DFT results

Crystal; Space group; Method; Density [g/cm^3]; Energy relative to competing phases [meV atom⁻¹]; Cohesive energy E_c [eV/atom]; Total DOS at the Fermi energy [per eV per atom]
MnFe₂Pd; #123; r²SCAN; 8.45; 176; 4.26; 0.42